Formula & Space group & System & Theory & Remark & WF [eV] \\
\hline
Au2 Ir1 Mg3(101) slab & P4/mmm & film thickness 15.0 Å & DFT-r2SCAN & - & 4.0 \\
Mg3 Pd2 Pt1 Y3(10-10) slab & P-62m & film thickness 19.0 Å & MS-PBEl & - & 3.0 \\
Al1 Pd4(001) slab & P2_13 & film thickness 9.9 Å & DFT (LDA) & - & 4.9 \\
As1 Au1 Zr4(101) slab & P4/mcc & film thickness 4.2 Å & DFT (LDA) & - & 3.5 \\
Ga3 Pd1 & - & (100)-oriented film, t ≈ 8 Å, outermost Ga atoms replaced with Cd & optB88-vdW & - & 4.4 \\
Co1 Ti1(001) slab & Cmcm & film thickness 6.0 Å & DFT-r2SCAN & - & 4.3 \\
Hf1 S2 Se2 Ta1 & C2/m & 2D sheet, 1 ML & r²SCAN+rVV10+SOC & doubtful & 5.1 \\
NbMnAs & P-62m & (10-10) surface, 11.1 Å film & DFT-PBEsol & not the ground state; doubtful & 4.0 \\